Calculated properties

| compound | symmetry | case | theory | remark | result |
|---|---|---|---|---|---|
| Sn2Ca6O(10-11) | P-3m1 | t_film = 12.3 Å | MACE-MPA-0 (machine-learned potential) | - | E_surf 0.6 J/m2 |
| Sn2GaCuO6 | R3 | neutral Ga monovacancy (V_Ga), periodic cell with 40 atoms | r²SCAN | - | average outward displacement of the defect's nearest neighbors 0.177 Å; maximum host-atom displacement 0.383 Å |
| AlLaO3(001) | C2/c | t_film = 11.3 Å | SevenNet-l3i5 (machine-learned potential) | - | E_surf 0.7 J/m2 |
| GaNi2Si | P4/mmm | - | HSE | - | near-Fermi-level density of states (DOS, window half-width ≈ 0.2 eV) 0.177 states/eV per atom; ⟨vF⟩ 10.49 10⁵ m/s |
| Cr21V2Nb | C2/m | - | HSEsol | - | near-Fermi-level density of states (DOS, window half-width ≈ 0.4 eV) 0.413 states/eV per atom |
| FeNbGe(010) | Pnma | t_film = 7.6 Å | r2SCAN+rVV10 | - | magnetic moment 0.7 μB/atom |
| KSbF6 | Fm-3m | - | HSE06@PBE | - | theoretical Eg 7.8 eV |
| VTi2HfSi8 | P1 | neutral Ti monovacancy (v_Ti) (site 2 of 2), periodic cell with 36 atoms | r2SCAN+SOC | - | near-Fermi-level density of states (DOS, window half-width ≈ 0.4 eV) 0.309 states/eV per atom |
| IrSc6Sb2 | P31m | neutral Sb on the Sc site (Sb_Sc) (11-fold site), 27-atom cell, chemical potentials of the pure elements | r2SCAN+SOC | doubtful: it includes the strain energy of another functional's geometry | E_form 0.7 eV |
| SnS2 | Fd-3m | - | r²SCAN | - | polycrystalline P-wave velocity 4.458 km s⁻¹; shear sound speed (polycrystalline) 2.640 km s⁻¹; θD from the mean sound velocity 303.4 K |
| CdPbSrO2Cl2 | Cm | I-on-Cl substitution (I_Cl) (next to 2 Cd and 2 Sr), 1 out of 8 | GGA-PBEsol | - | ΔE_sub 0.9 eV |
| PdPt6V | P4/mmm | neutral vanadium monovacancy (v_V), periodic cell with 32 atoms | GGA-PBEsol | - | average outward displacement of the defect's nearest neighbors -0.011 Å; maximum host-atom displacement 0.019 Å |
| CuPtSrAs2(100) | P4/nmm | t_film = 8.7 Å | GGA-PBEsol | - | WF 4.0 eV |
| MgMnBi2S4Br2 | C2/m | (100) surface, 12.5 Å film | r2SCAN+SOC | not the ground state | magnetic moment 0.5 μB/atom |
| ZnMg5Ge3O12 | P1 | - | DD-RSH-CAM+SOC | - | theoretical Eg 7.6 eV |
| ordered Sn0.25Ge0.75O2 | C2 | Al-on-Ge substitution (Al_Ge) (site 2 of 2), 1 out of 6 | r²SCAN | - | total magnetization of the cell 1 Bohr magnetons; maximum spin magnetic moment on a single atom 0.222 Bohr magnetons |
| WIr5Al4 | P4/mmm | (101) surface, 11.4 Å film | HSE | - | WF 3.8 eV |
| Al4Cu3Mn(110) | P4/mmm | t_film = 8.2 Å | HISS | - | theoretical Eg 0.0 eV |
| ThSi2-type YSi2 | I41/amd | Al substituting for Si, 1 in 20 | MACE-MPA-0 (machine-learned potential) | - | ΔE_sub -0.2 eV |
| ordered InP0.5Sb0.5(110) | Amm2 | t_film = 3.6 Å | N12 | doubtful: it includes the strain energy of another functional's geometry | E_surf 0.2 J/m2 |
| Bi3TeS2 | P-3m1 | - | r2SCAN+rVV10 | - | theoretical gap between the highest occupied and lowest unoccupied levels 0.000 eV |
| VHfNbC3 | P3m1 | (11-20) surface, 9.4 Å film | GGA-PBEsol | - | near-Fermi-level density of states (DOS, window half-width ≈ 0.2 eV) 0.456 states/eV per atom |
| BiAg3Au4 | Pmma | - | AM05 | doubtful | near-Fermi-level density of states (DOS, window half-width ≈ 0.4 eV) 0.275 states/eV per atom |
| Zr4Hf2Sc(0001) | R-3m | t_film = 17.9 Å | r²SCAN | - | E_surf 1.7 J/m2 |